{"compound": "Ge dangling bond with three Ge back-bonds in the near-interface region of Ge(001) covered by HfO2", "system": "0.7 Å into the Ge from interface 2, the lower (001) face of Ge against HfO2, total charge 0, reaction: among the atoms of Ge• + HCl, a step that breaks Ge-Ge, Hf-O and O-H and forms Ge-H and Hf-Cl", "method": "LC-ωPBE", "remark": "one path at one site in one model; an end point may not be fully relaxed; not checked against measurements", "EIS relative to neutral DB + HCl(g) [eV]": -1.20}